First-principles data

According to r2SCAN+rVV10, K5CoO2Se [P4/mmm] has an effective mass of electrons in the (001) plane of 0.79 m_e and an electron mass parallel to the c-axis of 1.4 m_e.